Computed values

Calculations on ordered Mg₀.₅Cd₀.₅H₂F₄ (#22) with EV93 yield a calculated Eg^dir of 6.148 eV.